First-principles data

Compound, Space group, Case, Theory, Remark, Result
Cs2In4O7, P-31m, -, r2SCAN, -, formation energy -1.74 eV/atom
orthorhombic Fe5Ga, No. 65, -, r2SCAN, -, volume 12.1 Å³/atom
orthorhombic CdN16Nb15, No. 42, -, r2SCAN, -, formation energy -1.17 eV/atom
cubic FeNi7, No. 225, Si interstitial, r2SCAN, with the framework broken, binding energy of one added Si atom -2.47 eV
rhombohedral AgScSe2, No. 160, -, HSE06, -, computed band gap 1.67 eV
cubic P6Pb2Pd21, No. 225, -, r2SCAN, -, shear modulus 39 GPa; Young's modulus 110 GPa
orthorhombic zinc tin nitride, No. 33, -, HSE06, -, computed band gap 1.36 eV
half-Heusler niobium iron antimonide, -, -, r2SCAN+rVV10, -, magnetic moment 0.00 μB/atom
KBa4Sb3O, I4/mcm, -, G0W0 from r2SCAN (with r2SCAN's spin-orbit coupling added), -, computed least direct gap by G0W0 with spin-orbit coupling 2.05 eV; computed excess of the least direct gap over the band gap by G0W0 with spin-orbit coupling 0.06 eV
orthorhombic diyttrium tritelluride, No. 70, "start: r²SCAN, carriers: electrons", "G0W0 from r2SCAN, with spin-orbit coupling where it matters, at 300 K", -, density-of-states mass of the electrons by G0W0 0.93 mₑ
Ba3ZnGe2, Pnma, -, r2SCAN, -, formation energy -0.57 eV/atom
PrMoN2, Pnma, -, "r2SCAN, with faces that a learned potential relaxed and DFT didn't", -, "formation energy of a 5 nm particle, from slabs that a learned potential relaxed and DFT didn't -0.862 eV per atom"
rhombohedral Ag3NO3Se, No. 161, -, r2SCAN, -, density 6.46 g/cm³; energy above competing phases 327 meV/atom; cohesive energy 3.15 eV/atom
orthorhombic CaMg2Pt, No. 63, -, r2SCAN, -, density 5.20 g/cm³; energy above competing phases -9 meV/atom; cohesive energy 3.47 eV/atom; states at Fermi level 0.55 per eV per atom
BaSn3, P63/mmc, (0001) surface, r2SCAN, -, surface energy 0.35 J/m2
orthorhombic Ga15Ir24La8Zn, No. 35, -, r2SCAN, -, volume 17.6 Å³/atom
hexagonal FeGeSc, No. 189, -, r2SCAN, -, bulk modulus 111 GPa
rhombohedral O6Sc3V, No. 148, start: r²SCAN, DFT (r2SCAN), -, band gap of the r2SCAN run from which G0W0 starts 0.74 eV
tetragonal Ag8Ga7Mg16SbTe32(110) surface, No. 121, -, r2SCAN, -, surface energy 0.29 J/m2
orthorhombic GeSnTb(111) surface, No. 63, -, r2SCAN, -, work function 3.88 eV
cubic Fe4ScZr(110) surface, No. 216, slab: large, RPBE, -, adsorption energy of S by RPBE -3.15 eV
tetragonal AsNiO4, No. 109, -, r2SCANh, -, formation energy -1.22 eV/atom
hexagonal ErInO3, -, -, r2SCAN, -, bulk modulus 166 GPa
LiSnBr3, R3c, -, r2SCAN+rVV10, -, shear modulus 6 GPa; Young's modulus 15 GPa